First-principles data

compound, system, functional, remark, transition level above valence band of amorphous ZrO2 (+1/0) [eV], transition level below conduction band of amorphous ZrO2 (+1/0) [eV], transition level above valence band of amorphous Al2O3 (+1/0) [eV], transition level below conduction band of amorphous Al2O3 (+1/0) [eV]
V_O defect in the interface region of a-ZrO2 on a-Al2O3, "a-Al2O3 side, 3.0 Å from interface 1, site with 3 Al nearest neighbors", HSE06, one site in one model; a metastable level; this method missed its lab check, 3.88, 1.18, 3.83, 1.61